Sn$_{9}$Si$_{2}$C (space group P3m1, trigonal)
functional: r²SCAN
formation energy: 0.39 eV per atom